Simulation summary

amorphous SiO2 with 4.1 OH per nm², reaction MoOF4 → MoOF3* + F* at a full inhibitor layer of (dimethylamino)trimethylsilane (bound by SiMe3(NMe2) + H* → SiC3H9* + C2H7N; 2.8 per nm²), 1.45 nm² cell by HSE06-D3(BJ)//r²SCAN+rVV10 (remark: not checked against measurements; an unconfirmed saddle; one patch of a glass that a learned potential made; the slab has a lower form) => transition-state energy (relative to the separated reactants) 0.61 eV, activation barrier (from the adsorbed state) 1.15 eV, shift of the transition-state energy by the inhibitor (inhibited less uninhibited surface, each at its best site) 0.77 eV
the gas-phase reaction ZnMeEt → ZnHMe + C2H4 by PBE0-D3(BJ) => magnitude of the transition state's imaginary frequency 770 cm-1, C-H distance in the transition state (breaking bond) 1.672 Å, Zn-C distance in the transition state (breaking bond) 2.102 Å, Zn-H distance in the transition state (forming bond) 1.663 Å
the Ir vacancy on fcc Ir(331), in a larger cell of 180 sites, ideal cut by RPBE (remark: not checked against measurements) => formation energy (against the bulk) 0.73 eV
Si₄₆N₃₂C₂₆H₂₈ model of a-SiCN:H at 21 at% H, reaction Si-N + HF → Si-F + H-N of one molecule with one Si-N bond, at one Si–N bond (1.77 Å) chosen for its low-lying transition state, where the attacked Si has 1 H and 3 N neighbors and the leaving N has 3 Si, at 113° and 116° to the bond by PBE0-D3(BJ) on r²SCAN+rVV10 geometries (remark: the glass is a bond-switching model; this glass's gap and easiest reactions may be those of defects) => calculated gap of the cell at Γ (before the molecule comes) 4.64 eV, calculated gap of the cell at Γ (with the molecule beside it, before it reacts) 4.66 eV, calculated gap of the cell at Γ (at the transition state) 4.67 eV, calculated gap of the cell at Γ (in the product) 4.74 eV
formation of the CF₃⁺ fragment ion via e⁻ + Al(CF₃) → Al + CF₃⁺ + 2e⁻ in the gas phase by PBE0-D3(BJ)//ωB97X-D3(BJ) (remark: not checked against measurements) => thermochemical threshold energy at 0 K 11.93 eV
m-ZrO₂(1̄11) hydroxylated with 4.5 bridging OH nm⁻², HfCl4 adsorbed on a full inhibitor layer of ethanol (bound by EtOH + OH* → C2H5O* + H2O; 4.5 per nm²), surface cell area 1.33 nm² by r²SCAN+rVV10 => shortest distance from the molecule's Cl to the surface's Zr 3.81 Å, height of the precursor's Hf above the undisturbed layer's top heavy atom 1.8 Å, net Bader charge of the adsorbed molecule 0.00 e
H migration at Rh(111) (toward the bulk), the most weakly bound atom of an adsorbed layer of 10.6 H atoms/nm² (6 per cell), with the others left on the surface, from its most stable site on the surface to that up to 2.15 Å deep, no tunneling by rev-vdW-DF2 + harmonic transition-state theory (remark: not checked against measurements) => log10 of the rate constant in s⁻¹ (200 °C) 3.7, log10 of the rate constant in s⁻¹ (300 °C) 5.3, log10 of the rate constant in s⁻¹ (400 °C) 6.5
formation of PtH₂(CH₂CHCH₂)₂ from Pt(CH₂CHCH₂)₂ and H₂ by gas-phase oxidative addition by transition-state theory with Eckart tunneling on ωB97M-V//ωB97X-D3(BJ) (remark: this method missed its lab check on rates; may be far slower at low pressure) => log10 of the rate constant in cm³ molecule⁻¹ s⁻¹ (100 °C, high-pressure limit) -22.6, log10 of the rate constant in cm³ molecule⁻¹ s⁻¹ (200 °C, high-pressure limit) -20.3, log10 of the rate constant in cm³ molecule⁻¹ s⁻¹ (300 °C, high-pressure limit) -18.8, log10 of the rate constant in cm³ molecule⁻¹ s⁻¹ (400 °C, high-pressure limit) -17.7
single Zn atom on freestanding pristine monolayer GaSe, adatom binding site, substrate supercell of 64 atoms by HSE06+rVV10 on r²SCAN+rVV10 geometries => highest filled level relative to the vacuum (on the atom's side) -5.93 eV, lowest empty level relative to the vacuum (on the atom's side) -3.39 eV
atomic O adsorbed on Si-terminated CoSi2(111) precovered with 16.1 Si per nm², supercell area of 1.12 nm² by rev-vdW-DF2 => net Bader charge on the adsorbate -1.63 e, work function change on adsorption -0.03 eV, highest harmonic wavenumber of the adsorbate 732 cm-1
a-In-Zn-O (cation ratio In:Zn = 1:1), O atom (bonded to 2 In and 2 Zn; 2.90 Å from the defect) at an O vacancy (charge 0; the missing O was bonded to 3 In; nearest metals In at 1.8 Å, In at 1.9 Å, In at 2.7 Å, Zn at 3.0 Å and Zn at 3.3 Å) by DFT-r2SCAN (remark: not checked against measurements; a learned potential made the glass; with the core hole its sign may differ) => initial-state O 1s binding-energy shift (relative to its element's mean in the defect-free film) 0.28 eV, initial-state O 1s binding-energy shift (relative to the same atom without the defect) 0.00 eV
β-Si3N4(0001) with 6.0 NH2 and 6.0 NH per nm², reaction N-SiH2(NHtBu)* + NH3 → N-SiH2(NH2)* + tBuNH2 (co-reactant's ligand exchange; following N-H* + SiH2(NHtBu)2 → N-SiH2(NHtBu)* + tBuNH2; the grafted Si is bonded to one NH of the surface), 1.50 nm² cell by r²SCAN+rVV10 => Bader charge of the reacting Si atom at the transition state 3.03 e, Bader charge of the reacting H atom at the transition state 0.50 e
NiSi(011) (space group Pnma, #62), outer planes as cut: Si2/Ni2/Ni2/Si2 at depths of 0.0/0.8/1.1/1.9 Å, axes: 5.2 × 3.4 × 5.6 Å by rev-vdW-DF2 (remark: not checked against measurements) => surface energy 1.80 J/m²
gaseous SnMe(SiH3)⁻, doublet, anion of: methyl(silyl)tin by ωB97X-D3(BJ) => Hirshfeld charge on the Sn atom -0.32 e, Hirshfeld charge on the methyl ligand -0.30 e, Hirshfeld charge on the silyl ligand -0.38 e, Hirshfeld spin population on the Sn atom 0.82, Hirshfeld spin population on the methyl ligand 0.06, Hirshfeld spin population on the silyl ligand 0.12
clean (110) facet of Mo, reaction HfCpCl3 → C5H4Cl3Hf* + H* (by C-H scission; HfCpCl3 = trichloro(cyclopentadienyl)hafnium), surface cell area 1.12 nm² by r²SCAN+rVV10 (remark: this method missed its lab check on barriers; a lower path may exist; other bonds change too; the adsorbed molecule has a nearly broken bond) => activation barrier (from the adsorbed state) 0.45 eV
a-InGaZnO₄ (low density, 4.75 g/cc), In atom (bonded to 4 O at 2.02 to 2.10 Å), defect-free, melt-quenched sample 2 by LAK on r²SCAN geometries (remark: such values missed their lab check, which had only other elements; a learned potential made the glass) => quadrupole coupling C_Q of ¹¹⁵In -263 MHz
one Mo atom on free-standing monolayer 1H-MoSe2 with O in place of one Se of the upper face by RPBE on r²SCAN+rVV10 geometries (remark: not checked against measurements; a trap on the path costs more to leave; from below, a trap on the path costs more to leave; assumes that the spin changes freely) => barrier to pass through the sheet from where it lands (from above) 0.63 eV, barrier to pass through the sheet from where it lands (from below) 0.27 eV
(001)-oriented SrRuO₃/P4mm-BaTiO₃/SrRuO₃ heterostructure with SrO-terminated electrodes under short-circuit boundary conditions, abrupt interfaces, cubic perovskite SrRuO₃ strained to match a single-domain, TiO₂-terminated film of 17 cation planes, biaxial film strain -0.6%, planes numbered from the film face carrying negative bound charge by r²SCAN+rVV10 (remark: not checked against measurements) => out-of-plane polar cation-anion offset in cation plane 1 0.11 Å, out-of-plane polar cation-anion offset in cation plane 2 0.09 Å, out-of-plane polar cation-anion offset in cation plane 3 0.10 Å, out-of-plane polar cation-anion offset in cation plane 4 0.09 Å, out-of-plane polar cation-anion offset in cation plane 5 0.11 Å, out-of-plane polar cation-anion offset in cation plane 6 0.08 Å
gas-phase dissociative electron attachment e⁻ + TaCl4(NHMe) → TaCl3(NHMe) + Cl⁻ by r²SCAN-D4//ωB97X-D3(BJ) (remark: not checked against measurements) => thermochemical threshold energy at 0 K 0.41 eV
dissociation of adsorbed RhH(PF₃) into adsorbed Rh(PF₃) and H on the Al/Rh-terminated RhAl(110) surface by harmonic transition-state theory on rev-vdW-DF2 (remark: this method missed its lab check on barriers) => log10 of the forward rate constant in s⁻¹ (200 °C) 10.6, log10 of the forward rate constant in s⁻¹ (300 °C) 11.1, log10 of the forward rate constant in s⁻¹ (400 °C) 11.4, log10 of the backward rate constant in s⁻¹ (300 °C, per site at unit coverages) 12.9
SiFI₃* -> SiI₃* + F* on PtSi(011) with Si termination, in the b < a < c setting by rev-vdW-DF2 (remark: this method missed its lab check; a pose with a barely broken bond is lower; the path may rise further; only an estimate, as no saddle converged; further bonds break past the saddle) => activation barrier from the adsorbed reactant 0.13 eV
the aqueous oxidation of the Ge-Si bond of Ge(OSiH3)(SiH3)2-SiH3 (a cluster model of SiGe under its native oxide) by H2O2, 3 further explicit waters, etchant at 1 mol/L, multistep oxidation by PBE0-D3(BJ)/SMD//B3LYP-D4 (remark: this method missed its lab check; in ωB97M-V/SMD it lies below a neighboring minimum, so is no barrier from that side) => Gibbs energy of the first transition state relative to the separated reactants (Si-O forms and H transfer, 25 °C) 64.5 kJ/mol
rutile TiO2 with 1 Zn for Ti and 2 Sb for Ti in 8 formula units, lowest arrangement found, stress-free, space group Imm2, the ideal rutile cell's axes a ≤ b by PBEsol on r²SCAN+rVV10 geometries (remark: this method missed its lab check) => optical permittivity along a 5.93, optical permittivity along b 5.93, optical permittivity along c 6.62
Si(100)-(2×1), with one H on each dimer atom, Si atom (in Cl5Si2; bonded to 2 Cl and Si, and to Si of the surface) of the adsorbed product of the step Si-H* + Si2Cl6 → Si-Si(SiCl3)Cl2* + HCl (SiCl3 = trichlorosilyl), coverage 0.85 per nm² by r²SCAN+rVV10 (remark: the product may have lower forms) => bond length Si-Cl 2.06 Å, bond length Si-Si 2.33 Å, bond length Si-Si (to the surface) 2.35 Å, height above the adsorbate-free surface's top heavy atom 2.0 Å